Within RPBE, the Ir(111)/Si-terminated 3C-SiC(111) coincidence interface containing W (one solute per 0.77 nm² of interface, lattice-matched at 4:3 surface cells with a 30° twist, mismatch strain of 1.9% and 1.9% taken up by SiC) (remark: the same calculation in r2SCAN missed its lab check; an idealized interface, with no sites tried inside the SiC; the conductor would break within itself first) is found to have a Rice-Wang change in the work of separation per solute atom (negative if embrittling) (solute on the Ir fracture surface) of -0.28 eV.

interstitial N at the coincidence interface of NiAl(110) with N-terminated wurtzite AlN(000-1) (one solute per 0.93 nm² of interface, lattice-matched at 8:11 surface cells with a 12.4° twist, mismatch strain of 3.7% and -2.7% taken up by AlN) was studied in DFT (PBEsol) (remark: the same calculation in r2SCAN missed its lab check; an idealized interface, with no sites tried inside the AlN; on the faces it's nearly two separate defects; the conductor would break within itself first; includes a transfer of charge that parted faces wouldn't have), where its Rice-Wang change in the work of separation per solute atom (negative if embrittling) (solute on the AlN fracture surface) equals 0.00 eV.

Al-site Ag at the [001] symmetric tilt Σ5 (310) boundary in the L1₂ intermetallic Al3Sc (one solute per 1.06 nm² of boundary area) was studied in DFT (PBEsol) (remark: not checked against measurements), where its Rice-Wang change in the work of separation per solute atom (negative if embrittling) (solute at its most stable site on either fracture surface) equals 0.41 eV.

Within RPBE, Ta segregant at the Σ11 (332)[1-10] STGB in fcc Cu (one solute per 1.20 nm² of boundary area) (remark: only its sign in r2SCAN was checked against measurements) is found to have a Rice-Wang change in the work of separation per solute atom (negative if embrittling) (solute at its most stable site on either fracture surface) of 0.12 eV.

ruthenium substituting for aluminum at the coincidence interface of Al3Sc(111) with two graphene layers (one solute atom per 0.87 nm², matched at 3:16 surface cells, rotated by 30°, graphene strained by 1.8% and 1.8%) was studied in rev-vdW-DF2 (remark: the same calculation in r2SCAN missed its lab check; an idealized interface, with no sites tried inside the graphene; a lower, rearranged form isn't counted), where its Rice-Wang change in the work of separation per solute atom (negative if embrittling) (solute on the Al3Sc fracture surface) equals 0.01 eV.

Nb segregant at the Ti-terminated Ru(0001)/TiN(111) coincidence interface (one solute per 1.01 nm² of interface, lattice-matched at 16:13 surface cells with a 13.9° twist, mismatch strain of 0.3% and 0.3% taken up by TiN) was studied in RPBE (remark: the same calculation in r2SCAN missed its lab check; an idealized interface, with no sites tried inside the TiN; the conductor would break within itself first), where its Rice-Wang change in the work of separation per solute atom (negative if embrittling) (solute on the TiN fracture surface) equals 2.15 eV.

Hf at the Cu/TiN coincidence phase boundary with (111) planes facing each other and Ti-terminated TiN (one solute per 0.66 nm² of interface, lattice-matched at 4:3 surface cells with a 30° twist, mismatch strain of -2.4% and -2.4% taken up by TiN) was studied in RPBE (remark: the same calculation in r2SCAN missed its lab check; an idealized interface, with no sites tried inside the TiN; the conductor would break within itself first), where its Rice-Wang change in the work of separation per solute atom (negative if embrittling) (solute on the Cu fracture surface) equals 0.04 eV.

Within DFT (r2SCAN), In substituting for Al at the Σ5 (310)[001] symmetric tilt grain boundary in θ-CuAl2 (one solute per 0.91 nm² of boundary area) (remark: not checked against measurements) is found to have a Rice-Wang change in the work of separation per solute atom (negative if embrittling) (solute at its most stable site on either fracture surface) of -0.60 eV, a change in the work of separation per area (solute at its most stable site on either fracture surface) of -0.11 J/m² and a free-surface segregation energy from a substitutional site in bulk CuAl2 (negative if bound) (solute at its most stable site on either fracture surface) of -0.95 eV.

Within DFT (PBEsol), Ru substituting for Ni at the Σ5 (210)[001] symmetric tilt grain boundary in fluorite NiSi2 (one solute atom per 1.30 nm²) (remark: not checked against measurements; the cut leaves faces that lie above the crystal's plain ones) is found to have a Rice-Wang change in the work of separation per solute atom (negative if embrittling) (solute at its most stable site on either fracture surface) of 0.62 eV.

As at a Σ17(530)[001] STGB of bcc Mo (one solute per 0.87 nm² of boundary area) was studied in RPBE (remark: only its sign in r2SCAN was checked against measurements), where its Rice-Wang change in the work of separation per solute atom (negative if embrittling) (solute at its most stable site on either fracture surface) equals -2.30 eV.

Within DFT (PBEsol), interstitial C at the coincidence interface of NiAl(110) with Si-terminated 3C-SiC(111) (one solute per 1.16 nm² of interface, lattice-matched at 10:14 surface cells with a 10.9° twist, mismatch strain of 1.4% and -0.6% taken up by SiC) (remark: the same calculation in r2SCAN missed its lab check; an idealized interface, with no sites tried inside the SiC) is found to have a Rice-Wang change in the work of separation per solute atom (negative if embrittling) (solute on the NiAl fracture surface) of 0.08 eV.

Y at the (10-11)[1-210] symmetric tilt grain boundary in hcp Ru (one solute atom per 0.66 nm²) was studied in RPBE (remark: only its sign in r2SCAN was checked against measurements), where its Rice-Wang change in the work of separation per solute atom (negative if embrittling) (solute left where the cleavage finds it) equals -2.13 eV.